ordered W0.5Mo0.5O3 (space group #146), temperature: 900, bands: hse06, carriers: electrons, doping: 19 | strained cells' stresses (r2SCAN) | AMSET input longitudinal modulus: 71 GPa
La3Cu3Bi4 (space group I-43d), temperature: 900, bands: hse06, carriers: holes, doping: 19 | strained cells' stresses (r2SCAN) | AMSET input longitudinal modulus: 126 GPa